| formula | symmetry | system | theory | result |
|---|---|---|---|---|
| (100)-oriented ScYTe surface | #129 | film thickness 6.3 Å | HLE17 | density of states within about 0.2 eV of the Fermi energy 1.351 states/eV per atom |
| MgCd3ZnTe5 | R3m | (11-20) surface, 9.0 Å film | PET-OMat-S+D3(BJ) (machine-learned potential) | specific surface energy 0.38 J/m2 |